DFT results

MS1 predicts that NpAsS (P4/nmm, No. 129) has a density of states within about 0.2 eV of the Fermi energy of 1.736 states/eV per atom, a spin polarization P close to the Fermi level of 89.03 % and a largest local magnetic moment (spin contribution) of 3.671 Bohr magnetons. AM05 predicts that a neutral Sn interstitial in Mg9InSn2 (P4/mmm) (24-atom cell) (remark: doubtful) has a density of states within about 0.4 eV of the Fermi energy of 0.368 states/eV per atom. r2SCAN meta-GGA gives a neutral Sb vacancy in Cs2K2ZnSb2 (R-3m) (28-atom cell) a calculated largest spacing between adjacent energy levels near the Fermi level of 0.712 eV and a calculated HOMO-LUMO gap of 0.048 eV. r2SCAN meta-GGA predicts that Hf₃FeRh₂ (P4/mmm, No. 123) has an E_form of -0.67 eV per atom. HSE06 hybrid DFT gives a substitutional nickel impurity at the copper site in Ag₃Cu₂ (I4/mmm, No. 139) (sublattice concentration 1/10) a density of states within about 0.4 eV of the Fermi energy of 0.225 states/eV per atom. MACE-MPA-0 (machine-learned potential) predicts that Rb₃As₂ (C2/c, No. 15) (remark: without LO-TO splitting) has a top zone-centre optical mode of 246 cm-1. rev-vdW-DF2 gives SrCa5S6 (C2/m) a reciprocal of the direction-averaged inverse hole effective mass of 0.494 m_0. DFT (PBEsol) gives the (100) surface of SrCoNiP2 (I-4m2) (5.7 Å film) a magnetic moment of 0.00 Bohr magnetons per atom. r2SCAN meta-GGA predicts that a substitutional cadmium impurity at the palladium site in pyrite-type PdN₂ (doped with 25% cadmium) (remark: doubtful) has an atomic volume change ΔΩ/Ω0 of 6.237 %. r2SCAN meta-GGA gives a substitutional gallium impurity at the zinc site (site 1 of 2) in CdHgZnSe₃ (P3m1, No. 156) (sublattice concentration 1/6) a unit cell dimension a of 4.261 Å, a c-axis lattice parameter of 20.88 Å, a mean distance between the dopant and its 4 nearest neighbours of 2.588 Å and an atomic volume change ΔΩ/Ω0 of 1.121 %. HSE06 hybrid DFT gives a substitutional lithium impurity at the copper site in chalcopyrite CuAlTe₂ (sublattice concentration 1/8) a calculated largest spacing between adjacent energy levels near the Fermi level of 2.258 eV and a calculated HOMO-LUMO gap of 2.258 eV. As measured, undoped CuAlTe2 (I-42d) has a band gap of 2.06 eV (approximate). HSE06 hybrid DFT predicts that InGaSe₃(010) (Cc, No. 9) (t_film = 6.0 Å) has an electron affinity of 4.06 eV. optB86b-vdW predicts that ZrNi₅As (P4/mmm, No. 123) has a density of states within about 0.4 eV of the Fermi energy of 0.435 states/eV per atom. DFT (PBEsol) gives a substitutional barium impurity at the lanthanum site (14-fold site) in La₃GaAl₃ (P1̄, No. 2) (sublattice concentration 1/12) (remark: doubtful: the cells may differ in a second way, such as a distortion that only some of them made, so their differences needn't come from the stated change) a substitution energy E_sub of 1.08 eV. r2SCAN meta-GGA gives a neutral antimony-on-magnesium antisite defect in MgCu₂SbS₄ (I4̄2m, No. 121) (32-atom host supercell) a mean outward NN displacement Δr around the defect of 0.196 Å and a largest displacement of a host atom of 0.239 Å. AM05 predicts that a neutral vacant lanthanum site in Mg₆La₂Si₃ (P31m, No. 157) (66-atom supercell, elemental reference states) (remark: doubtful: it includes the strain energy of another functional's geometry) has a formation energy E_f of 3.82 eV. r2SCAN meta-GGA predicts that SrVCoP₂(100) (I4̄m2, No. 119) (t_film = 7.6 Å) (remark: doubtful: it includes the strain energy of another functional's geometry) has a surface energy per unit area of 1.45 J m⁻². r2SCAN meta-GGA gives Sr2RuRhSi2 (P-4m2) (remark: doubtful: it relaxed to a cell whose proportions differ from the given one's by over 8%) a density of states within about 0.4 eV of the Fermi energy of 0.510 states/eV per atom, an isotropic shear modulus μ (Hill approximation) of 31.10 GPa, an isotropic Young's modulus in the Voigt–Reuss–Hill (VRH) scheme of 72.66 GPa, an elastic stiffness coefficient c11 of 148.2 GPa, an elastic stiffness coefficient c12 of 42.62 GPa and an elastic stiffness coefficient c13 of 13.69 GPa. DFT-LDA gives a substitutional zirconium impurity at the calcium site in CaRuZn (C2/m, No. 12) (sublattice concentration 1/12) (remark: doubtful: it includes the strain energy of another functional's geometry) a substitution energy E_sub of -0.12 eV. HSE03 predicts that Sn₅Ge₃Si₄ (P3m1, No. 156) has a calculated HOMO-LUMO gap of 0.131 eV. sX-LDA predicts that ordered Mg₀.₅Hg₀.₅S(010) (Cm, No. 8) (t_film = 6.2 Å) has an electron affinity of 4.11 eV. PBEsol+DMFT gives Cl substituting for S (site 5 of 6) in W2MoS6 (P1) (1 in 24) a largest screened d-shell local moment in the paramagnetic phase of 0.371 Bohr magnetons and a max. instantaneous d moment of 1.770 Bohr magnetons. r²SCAN+D3(BJ)-ATM predicts that neutral copper in an interstitial position in VSn₃S₆Se₂ (Cm, No. 8) (24-atom supercell, elemental reference states) (remark: doubtful: it includes the strain energy of another functional's geometry) has a formation energy E_f of -1.25 eV. optB88-vdW gives a substitutional gold impurity at the copper site in MgCu₂In (P6₃/mmc, No. 194) (sublattice concentration 1/12) a density of states within about 0.4 eV of the Fermi energy of 0.282 states/eV per atom.